* AlN (P63mc), cleavage on the (0001) plane, wurtzite structure, cut between atomic planes 1.90 Å apart, with Al outermost on one side and N on the other: r2SCAN (remark: not checked against measurements; may depend on the slab's thickness) relaxed work of separation (both faces together, in the 1×1 cell) 7.49 J/m², rigid work of separation (both faces together, unrelaxed) 7.96 J/m², rigid work of separation per broken bond 4.15 eV
* fluorinated α-Al2O3(0001), with 5.1 terminal F and 5.1 bridging F per nm², recoil ejection of AlF from the surface, kick along the outward normal to the group AlF as a whole with ligands that it shared with its neighbours, which has 5 Al-O and 2 F-Al bonds to the surface and whose Al lies 3.24 Å below the highest atom, 1.37 nm² cell at 0 K, one trajectory after a recoil of 33.07 eV, the departing fragment being the kicked atoms with any ligands that hung on them, less any that have broken away: r2SCAN molecular dynamics magnetic moment within the departing fragment's atomic spheres (at 4.61 fs) 0.00 μB, magnetic moment within the departing fragment's atomic spheres (at 9.43 fs) 0.00 μB, magnetic moment within the departing fragment's atomic spheres (at 13.72 fs) 0.00 μB, magnetic moment within the departing fragment's atomic spheres (at 19.09 fs) 0.00 μB, magnetic moment within the departing fragment's atomic spheres (at 24.79 fs) 0.00 μB, magnetic moment within the departing fragment's atomic spheres (at 31.21 fs) 0.00 μB
* W2C (P-31m), Y on W's site: r2SCAN (remark: not checked against measurements) solution energy (against bulk Y and bulk W) 0.10 eV
* F_O defect in a-In-Ga-Zn-O with a cation ratio of In:Ga:Zn = 1:2:1, threefold O site in the pristine host, with Ga at 1.85 Å, Zn at 1.94 Å and In at 2.27 Å: HSE06 (remark: a learned potential made the glass; not checked against measurements; one site in one model) Fermi level, counted upwards from the conduction band minimum, at which the ion takes two electrons and parts into a neutral O vacancy and a distant ion (charge +1) 0.45 eV
* clean Ru(0001), ordered monolayer of the carboxylic acid C19H38O2 (R-COOH → RCOO* + ½ H2, R = octadecyl), 1-molecule cell, 3.97 molecules/nm²: optB88-vdW on rev-vdW-DF2 geometries (remark: not checked against measurements) reaction energy per molecule (from the uncoated surface and the gas, negative if favourable) -3.48 eV
* surface reaction Si(CH3)(CHCH2)* → SiCH3* + CH2CH* on η2 CuAl(001) (Al/Cu termination, b < c < a setting): RPBE//rev-vdW-DF2 (remark: not checked against measurements) reaction energy (each species adsorbed separately) 0.13 eV
* oxygen vacancy near the Al2SiO5/GaN(0001) interface, 1.1 Å into the amorphous Al2SiO5 from interface 2, the N face, (000-1), of GaN against Al2SiO5, total charge +1, reaction: H in the O vacancy → the vacancy + H on a nearby anion: HISS (remark: one path at one site in one model; may include a change elsewhere in the stack; not checked against measurements) forward barrier 2.25 eV, reverse barrier 2.03 eV, reaction energy (final less initial state) 0.22 eV
* Rh(Me-amd)(CO)2 + NH2 → Rh(CH3NC(CH3)NCH2)(CO)2 + NH3 in the gas phase, Me-amd: N,N'-dimethylacetamidinate: ωB97X-D3(BJ) C-H distance (reacting bond in the first reactant) 1.10 Å, C-H Mayer bond order (reacting bond in the first reactant) 0.96, Hirshfeld charge on the Rh in the first reactant 0.22 e, Hirshfeld charge on the C at the reaction site in the first reactant -0.07 e
* AlMe2(OiPr) adsorbed on bare GaN(10-10), coverage 1.01 per nm², intact: r2SCAN+rVV10 (remark: at best metastable, as a reacted form is lower in r2SCAN+rVV10) shortest bond from adsorbate O to surface Ga 1.93 Å, shortest bond from adsorbate Al to surface N 1.93 Å, largest change in Al-O bond length on adsorption 0.160 Å, largest change in C-O bond length on adsorption 0.047 Å, largest change in Al-C bond length on adsorption 0.029 Å
* amorphous oxide with a metal composition of In:Ga:Zn = 2:1:3, O atom (bonded to 1 In, 1 Ga and 1 Zn; 1.52 Å from the defect) at interstitial H (charge -1; as a hydroxyl; nearest metals Ga at 2.3 Å, Zn at 2.6 Å, Ga at 2.6 Å, In at 2.8 Å and In at 2.8 Å): HSE06 on r2SCAN geometries (remark: such values missed their lab check; a learned potential made the glass; metals trap two of the electrons, and in HSE06 such forms are almost never as stable as charge +1; includes a lasting rearrangement of the glass) quadrupole coupling C_Q of ¹⁷O 2.84 MHz
* Fe diffusion along the coincident-site Cu(111)/Si3N4(0001) heterointerface (β-Si3N4), coincidence-site match of 9:1 surface cells, θ = 0°, Si3N4 strain -0.3%, -0.3%: RPBE (remark: the same calculation in r2SCAN missed its lab check; an idealized interface) segregation energy from its most stable site in bulk Cu (negative if bound) -0.44 eV
* bare hexagonal La2O3(0001) after exchange of 3.3 O/nm², each for 2 F, reaction O(surface) + F2(g) → 2 F(surface) + 1/2 O2(g), 1.20 nm² surface cell: rev-vdW-DF2//r2SCAN+rVV10 (remark: not checked against measurements; a rebuilt layer, which a real surface needn't reach) mean reaction energy (from zero up to this coverage) -5.97 eV
* Rh atom dissolved interstitially in amorphous Zr2Al2O7, energetically preferred site of each cell, arithmetic mean over cells: PBEsol on r2SCAN geometries (remark: not checked against measurements; a learned potential made the glass) transition level above valence band (+3/+1) 1.23 eV, transition level above valence band (+1/-1) 2.64 eV
* fourth transition state in the aqueous cleavage of the Si-N bond of Si(NHSiH3)(NH2)2-NHSiH3 (a cluster model of silicon nitride) by HF with HCl, 3 further explicit waters, etchant at 1 mol/L, its parts already together, associative path; at this point: Si-N breaks: B3LYP-D4/C-PCM Si-N distance (bond to the leaving group) 3.352 Å, magnitude of the imaginary frequency 54 cm-1
* isolated Co atom adsorbed on diamond(111) capped by a full monolayer of H, one per top C atom: PBEsol (remark: the same calculation in r2SCAN+rVV10 missed its lab check on barriers; it has partly or wholly broken a bond of the surface) hopping diffusion barrier in the easiest direction 0.799 eV
* ferroelectric orthorhombic hafnia, silicon–silicon defect pair (Si_Hf–Si_Hf), charge +1, spin 1/2, about C1 symmetry, nucleus: Hf with 7 O at 2.04 to 2.32 Å, 2.32 Å from the atom with the most spin: DD-PBE0 on HSE06 geometries (remark: a lower, rearranged state exists; the electron may be partly the host's own; the isotropic part lacks core polarization) isotropic ¹⁷⁷Hf hyperfine coupling a -10.2 MHz, axial ¹⁷⁷Hf hyperfine coupling b (A∥ = a + 2b) -0.49 MHz